An ordered monolayer of the thiol C11H22S (R-SH → RS* + ½ H2, R = undec-10-enyl) on clean Cu(111) (Γ = 3.64 molecules nm⁻², 1/cell) was studied in rev-vdW-DF2 (remark: not checked against measurements; without the metal adatoms that real thiolates bind), where its grafting energy per molecule from the vapour onto the ungrafted surface (favourable when negative) equals -1.95 eV and its reaction energy per unit area relative to the uncoated surface and gas-phase molecules (negative = favorable) equals -7.1 eV/nm². Within r²SCAN+rVV10 on rev-vdW-DF2 geometries, an ordered monolayer of the aminosilane C12H29NSi (O-H* + R-SiMe2(NMe2) → O-SiMe2R* + HNMe2, R = octyl) on hydroxylated α-Al2O3(0001) surface with 15.3 bridging OH groups per nm² (Γ = 2.04 molecules nm⁻², 2/cell) (remark: not checked against measurements) is found to have a grafting energy per molecule from the vapour onto the ungrafted surface (favourable when negative) of -0.82 eV. Within rev-vdW-DF2, an ordered monolayer of the carboxylic acid C7H6O2 (R-COOH → RCOO* + H*, R = phenyl, H* on a surface anion) on bare m-HfO2(001) surface (Γ = 2.53 molecules nm⁻², 2/cell) (remark: not checked against measurements; includes a rearrangement of the surface) is found to have a grafting energy per molecule from the vapour onto the ungrafted surface (favourable when negative) of -2.90 eV and a reaction energy per unit area relative to the uncoated surface and gas-phase molecules (negative = favorable) of -7.3 eV/nm². Within r²SCAN+rVV10 on rev-vdW-DF2 geometries, an ordered monolayer of the carboxylic acid C11H5F17O2 (R-COOH → RCOO* + ½ H2, R = 1H,1H,2H,2H-perfluorodecyl) on clean Ru(0001) (Γ = 2.65 molecules nm⁻², 1/cell) (remark: not checked against measurements) is found to have a grafting energy per molecule from the vapour onto the ungrafted surface (favourable when negative) of -2.31 eV and a φ (uncoated substrate) of 5.18 eV.